Formula & Space group & Theory & Magnetic moment [μB/atom] \\
\hline
Fe$_{4}$InGaN$_{2}$ & P$\bar{6}$m2 & HSE06 & 1.87 \\